First-principles data

crystal	space group	case	functional	E_vac − E_CBM [eV]
(100)-oriented europium(II) iodide surface	No. 62	12.1-Å-thick slab	r²SCAN	2.70